Computed values

Formula	Space group	System	Method	WF [eV]
Ir$_{4}$Ni$_{5}$	I4/mmm	(100) slab, 7.8 Å thin film	r²SCAN	4.45